Q: What does r²SCAN give for MoN2 (P-6m2)?
A: The theoretical density is 7.23 g/cc and the energy relative to the most stable decomposition products is 47 meV/atom.